Task: estimate the HSE06 result for AuTcBr6 (space group C2/m).
Answer: calculated band gap 1.24 eV

Task: estimate the HSE06 result for UBr4Cl (space group P-1).
Answer: calculated band gap 2.65 eV